monoclinic NiPtFe₂ (P2/m) by LDA (remark: doubtful: it includes the strain energy of another functional's geometry) → energy of formation 0.03 eV per atom
monoclinic PdPtTe₄ (P2₁/c) by PET-OMAD-S (machine-learned potential) (remark: doubtful: it includes the strain energy of another functional's geometry) → energy of formation -0.26 eV per atom
tetragonal GeBiSbTe₄ (I-4m2) by r2SCAN (remark: doubtful: it includes the strain energy of another functional's geometry) → energy of formation -0.02 eV per atom
hexagonal AuC₆ (P6/mmm) by PBEsol → energy of formation 0.41 eV per atom
tetragonal Al₅P₂As₂Sb (I-4m2) by PBEsol → energy of formation -0.39 eV per atom
monoclinic GeSiO₄ (P2) by AM05 (remark: doubtful: it includes the strain energy of another functional's geometry) → energy of formation -2.03 eV per atom
monoclinic Cu₇InO₄ (P2/m) by PBE (remark: doubtful) → energy of formation -0.43 eV per atom
tetragonal TaBiMg₂N₄ (I-4m2) by PBE → energy of formation -0.53 eV per atom
tetragonal ZrTiPb₂O₆ (P4/mmm) by r2SCAN → energy of formation -2.58 eV per atom
monoclinic Ni₆CoMn (C2/m) by PBE → energy of formation -0.04 eV per atom
BaBiO2I (Cmcm) by SevenNet-0 (machine-learned potential) → energy of formation -1.92 eV per atom
cubic AgKO (F-43m) by PBE → energy of formation -0.35 eV per atom
orthorhombic Ti₂ZrSi₂Ge (Cmmm) by rev-vdW-DF2 (remark: doubtful: it includes the strain energy of another functional's geometry) → energy of formation -0.52 eV per atom
cubic SnPtMgLi (F-43m) by MACE-MPA-0 (machine-learned potential) → energy of formation -0.67 eV per atom
monoclinic ScMgTe₂I (P2/m) by PBE → energy of formation -0.93 eV per atom
TiLi2Al (Fm-3m) by PBE → energy of formation 0.06 eV per atom
AgInSi (I4mm) by PBEsol → energy of formation 0.25 eV per atom
orthorhombic Ga₂Li₂SeTe₃ (Fmm2) by PW91 (remark: doubtful: it includes the strain energy of another functional's geometry) → energy of formation -0.58 eV per atom
orthorhombic Mn₂SmDy₂Ge₂ (Pbcm) by PBE → energy of formation -0.42 eV per atom
hexagonal Sn₃CuAu₂ (P6₃/mcm) by PBEsol → energy of formation -0.15 eV per atom
Sn3Ge3As8 (R3) by PBE → energy of formation 0.15 eV per atom
orthorhombic CrMo₃B₃ (Cmcm) by PBE → energy of formation -0.44 eV per atom
AuAlOSe (Pmm2) by MACE-MPA-0 (machine-learned potential) (remark: doubtful: it includes the strain energy of another functional's geometry) → energy of formation -0.92 eV per atom
Cu3Au-type Cu₃Pd, starting from the Pm-3m structure by PET-MAD-S 1.6 (machine-learned potential) → energy of formation -0.10 eV per atom